Computed values

When an In atom (with a share of the trapped electrons; neighbours O at 2.10, 2.11, 2.23 and 2.25 Å; nearest metal In at 2.88 Å; 2.35 Å from the defect) at an O vacancy holding one H (charge -1; as H on metal; the missing O was bonded to 3 In; nearest metals In at 1.9 Å, In at 2.2 Å, In at 2.4 Å, In at 2.5 Å and Ga at 3.6 Å) in amorphous In-Ga-Zn oxide (In:Ga:Zn = 5:1:6) is calculated with r²SCAN ΔSCF (remark: not checked against measurements; a learned potential made the glass; it may ionize in a larger cell; metals trap two of the electrons, and in HSE06 such forms are almost never as stable as charge +1; includes a lasting rearrangement of the glass; without the cell's charged background, about 0.2 eV higher per unit of positive charge), the core-level In 3d binding-energy shift (relative to its element's mean in the defect-free film) is -0.12 eV.

We ran LAK ΔSCF on r²SCAN geometries on an In atom (with a share of the trapped electrons; neighbours O at 2.10, 2.25, 2.27 and 2.29 Å; nearest metal Ga at 2.88 Å; 1.88 Å from the defect) at an O vacancy (charge 0; the missing O was bonded to 2 In and 2 Ga; nearest metals In at 1.9 Å, Ga at 2.2 Å, In at 2.3 Å, Ga at 2.4 Å and In at 2.9 Å) in amorphous In-Ga-Zn-O (In:Ga:Zn = 3:2:1) (remark: not checked against measurements; a learned potential made the glass) and found that its core-level In 3d binding-energy shift (relative to its element's mean in the defect-free film) is -0.71 eV.

We ran HSE06 ΔSCF on an In atom (bonded to 1 H at 1.75 Å, 2 O at 2.19 to 2.43 Å and 2 P at 2.51 to 2.58 Å; 0.9 Å into the InP from the interface) in a stack of In-terminated InP(001) capped with HfO$_2$ (remark: atoms' shifts narrowly missed their lab check; one small model of the interface) and found that its core-level In 3d binding-energy shift (relative to the mean line inside the InP) is -0.32 eV.

When an In atom (neighbours O at 2.12, 2.18, 2.19, 2.19 and 2.44 Å; H at 1.78 Å; nearest metal Ga at 3.19 Å; 1.78 Å from the defect) at interstitial H (charge -1; as H on metal; nearest metals In at 1.8 Å, In at 2.0 Å, Ga at 3.2 Å, In at 3.3 Å and Zn at 3.5 Å) in amorphous In-Ga-Zn-O (In:Ga:Zn = 10:1:1) is calculated with LAK ΔSCF on r²SCAN geometries (remark: not checked against measurements; a learned potential made the glass; usually not the lowest form at this charge; without the cell's charged background, about 0.2 eV higher per unit of positive charge), the core-level In 3d binding-energy shift (relative to its element's mean in the defect-free film) is -0.30 eV.